compound  symmetry  case  method  remark  result
Al3NiY3Ge2(10-10)  No. 189  film 17.9 angstroms in thickness  GGA-PBEsol  -  mean density of states in a window of roughly ±0.2 eV centred on E_F 0.444 states/eV per atom
Sr2SiO4  No. 70  gallium incorporated on the silicon sublattice, sublattice concentration 1/6  r²SCAN+rVV10  -  energy of substitution 6.28 eV
RhLaBa2O6  No. 225  chlorine incorporated on the oxygen sublattice, sublattice concentration 1/18  r²SCAN  -  average distance from the dopant atom to the nearest neighboring atom 2.259 Å; atomic volume change ΔΩ/Ω_0 4.327 %
BiYO2F2  No. 115  -  HSE  -  theoretical widest band gap in the vicinity of the Fermi level 3.229 eV; theoretical gap between the highest occupied and lowest unoccupied levels 3.229 eV
Al3Fe5  No. 229  neutral iron-site vacancy (next to 8 Fe), 32-site supercell  DFT-LDA  -  mean density of states in a window of roughly ±0.4 eV centred on E_F 1.073 states/eV per atom; near-E_F spin polarization -32.30 %; total magnetization of the cell 25.48 μB; max. atomic spin moment m_s 2.319 μB
Al2Ti4HfC3  No. 160  niobium incorporated on the hafnium sublattice, sublattice concentration 1/4  GGA-PBEsol  -  energy of substitution -0.02 eV
Cu2ZnGeS2Te2  Fmm2  Ga substituting for Ge, 1 in 4  GGA-PBEsol  -  mean density of states in a window of roughly ±0.4 eV centred on E_F 0.185 states/eV per atom
Sr2Sb  No. 139  gallium incorporated on the antimony sublattice, sublattice concentration 1/10  HSE  doubtful  theoretical widest band gap in the vicinity of the Fermi level 0.349 eV; theoretical gap between the highest occupied and lowest unoccupied levels 0.349 eV